{"formula": "Bi3SbS6", "sg": "P21/m", "xc": "r2SCAN+rVV10", "bulk modulus [GPa]": 34}
{"formula": "Er2Pd6Be", "sg": "Fm-3m", "xc": "r²SCAN", "bulk modulus [GPa]": 146}
{"formula": "La2AsP", "sg": "R-3m", "xc": "r2SCAN+rVV10", "bulk modulus [GPa]": 75}
{"formula": "Heusler Cu2HfAl", "sg": "Fm-3m", "xc": "r²SCAN", "bulk modulus [GPa]": 149}
{"formula": "Cu2MgSn3S8", "sg": "R-3m", "xc": "r2SCAN+rVV10", "bulk modulus [GPa]": 79}
{"formula": "GeSb4Te4", "sg": "P-3m1", "xc": "r2SCAN+rVV10", "bulk modulus [GPa]": 37}
{"formula": "La5AsSe4", "sg": "I4/mmm", "xc": "r2SCAN+rVV10", "bulk modulus [GPa]": 75}
{"formula": "CsTi9Al2Bi3", "sg": "P-3m1", "xc": "r2SCAN+rVV10", "bulk modulus [GPa]": 51}
{"formula": "Zn2NiRe2TeO14", "sg": "P-3", "xc": "r2SCAN+rVV10", "bulk modulus [GPa]": 63}
{"formula": "WMoO6", "sg": "P-1", "xc": "r2SCAN+rVV10", "bulk modulus [GPa]": 44}
{"formula": "Sc7O3N4", "sg": "R-3m", "xc": "r²SCAN", "bulk modulus [GPa]": 200}
{"formula": "Ca2Pd6Si", "sg": "R-3m", "xc": "r²SCAN", "bulk modulus [GPa]": 118}
{"formula": "Fe4BeAs2", "sg": "I4/mcm", "xc": "r²SCAN", "bulk modulus [GPa]": 118}
{"formula": "BaTi8Sn7O24", "sg": "R3", "xc": "r²SCAN", "bulk modulus [GPa]": 36}
{"formula": "Heusler Rh2MnSn", "sg": "Fm-3m", "xc": "r²SCAN", "bulk modulus [GPa]": 187}
{"formula": "WBe3", "sg": "P-3m1", "xc": "r²SCAN", "bulk modulus [GPa]": 192}
{"formula": "TiMoGa6", "sg": "Cmcm", "xc": "r²SCAN", "bulk modulus [GPa]": 119}
{"formula": "PbHf2O5", "sg": "P-1", "xc": "r²SCAN", "bulk modulus [GPa]": 113}
{"formula": "Ta3C2", "sg": "P63/mmc", "xc": "r²SCAN", "bulk modulus [GPa]": 289}
{"formula": "AcNi5", "sg": "P6/mmm", "xc": "r²SCAN", "bulk modulus [GPa]": 136}
{"formula": "ZrTc2", "sg": "P63/mmc", "xc": "r²SCAN", "bulk modulus [GPa]": 228}
{"formula": "CsNi8Cu12Te4", "sg": "P4/mmm", "xc": "r2SCAN+rVV10", "bulk modulus [GPa]": 48}
{"formula": "KCuTe", "sg": "P63/mmc", "xc": "r²SCAN", "bulk modulus [GPa]": 33}
{"formula": "Ba2PtAu2", "sg": "Cmcm", "xc": "r²SCAN", "bulk modulus [GPa]": 45}